Simulation summary

- Mg2AlNbO6 [R3], temperature: 300, grain: 20: DFT (r2SCAN) lattice thermal conductivity in its best direction at 300 K by the Boltzmann equation in r2SCAN 8.79 W/(m K), mean lattice thermal conductivity with one isotope of each element at 300 K by the Boltzmann equation in r2SCAN 8.38 W/(m K), share of the heat-carrying phonons' scattering that is by four-phonon collisions at 300 K by the Boltzmann equation in r2SCAN 4.0 %, free path beyond which half of the heat is carried at 300 K by the Boltzmann equation in r2SCAN 54.8 nm, lattice thermal conductivity along a at 300 K by the Boltzmann equation in r2SCAN 8.79 W/(m K), lattice thermal conductivity along b at 300 K by the Boltzmann equation in r2SCAN 8.79 W/(m K)
- HfGeC6 [P63mc]: r²SCAN, harmonic lowest optical phonon at Γ (negative if imaginary) by r2SCAN 50 cm⁻¹, highest phonon at Γ without the LO shift by r2SCAN 1986 cm⁻¹, lowest phonon among the waves that double the cell (negative if imaginary) by r2SCAN 19 cm⁻¹, most imaginary phonon (negative, or 0 if there is none) by r2SCAN 0 cm⁻¹, top of the phonon spectrum by r2SCAN 1990 cm⁻¹, mean phonon frequency by r2SCAN 494 cm⁻¹
- Sc2TaN3 [C2/m]: DFT (r2SCAN) density 7.92 g/cm³, energy above competing phases 71 meV/atom, cohesive energy 6.97 eV/atom, states at Fermi level 0.27 per eV per atom
- HfTaMoTc [F-43m]: DFT (r2SCAN) net magnetic moment 0.00 μB/atom
- CaCo2Si2 [I4/mmm], (103) slab, non-spin-polarized: DFT (PBEsol) work function 3.94 eV
- TlLaIn4I4Br4 [I-4]: DFT (r2SCAN) net magnetic moment 0.00 μB/atom
- Nb3Tc4Ga2 [I4/mmm]: DFT (PBEsol) net magnetic moment 0.00 μB/atom
- KAg2PS4 [I-42m], gap: HSE06, wavelength: 193, period: 100, width: 30, height: 150: r²SCAN with the gap of HSE06, with independent particles film's refractive index n at 193 nm 2.18, film's extinction coefficient k at 193 nm 1.50
- LiLa2O2(AsO4) [C2]: DFT (r2SCAN) density 5.41 g/cm³, energy above competing phases 41 meV/atom, cohesive energy 5.75 eV/atom
- Y4Sb3Te3 [P4mm]: r²SCAN+rVV10 net magnetic moment 0.00 μB/atom
- MoB2S4 [R-3m]: hybrid DFT (HSE06) calculated least direct gap 2.44 eV, calculated band gap with spin-orbit coupling 1.67 eV
- Mg8CuAg7Sb8 [F-43m], (210) surface: r²SCAN+rVV10 surface energy 0.87 J/m2